DFT results

r2SCAN run on Th2SnPo (Fd-3m) finished: net magnetic moment = 0.0 μB/atom
r2SCAN run on LiTaS3 (R3c) finished: electronic permittivity by r2SCAN = 11.60
r²SCAN, of the electrons alone, at long wavelengths run on Bi2O2Se (I4/mmm) finished: birefringence = 0.419, refractive index = 3.309
r2SCAN run on ThSbAs (P4/nmm) finished: volume = 27 Å³/atom
r²SCAN+rVV10 run on monoclinic InSe (C2/m) finished: density = 6.04 g/cm³, energy above competing phases = 14 meV/atom, cohesive energy = 3.31 eV/atom; vs lab value: InSe (phase not stated): density = 5.55 g/cm³
r2SCAN run on NaBi2O2Cl3 (I4/mmm) finished: static dielectric constant = 44
r2SCAN run on AgNbSiO5 (Cc) finished: volume = 13 Å³/atom
r²SCAN+rVV10 run on BiMnS2Br (C2/m) finished: largest atomic moment = 4.35 μB, magnetisation = 0.00 T, lead of parallel spins over the best other order = -30 meV per magnetic atom
r2SCAN run on ScNbB3 (Cmcm) finished: phonon-limited resistivity at 300 K = 14 μΩ cm
linear response in r²SCAN run on BaCu2 (P6/mmm) finished: electron-phonon coupling λ in r2SCAN = 0.24
HSE06 run on Tl2ZrF6 (P-3m1) finished: calculated band gap = 6.0 eV
PBEsol run on YAlC (Cmcm) finished: phonon-limited resistivity at 300 K along the best direction = 14.64 μΩ cm, ratio of the highest to the lowest resistivity by direction = 1.89, phonon-limited resistivity at 77 K by Ziman's formula = 1.73 μΩ cm, rise of the phonon-limited resistivity with temperature at 300 K = 0.46 % per K, Drude lifetime of the electrons at 300 K = 29.6 fs, plasma energy in PBEsol = 2.83 eV